DFT results

- CaSrZr2O6 (space group I-42m), at 4 GPa: BEEF-vdW volume 13.6 Å³/atom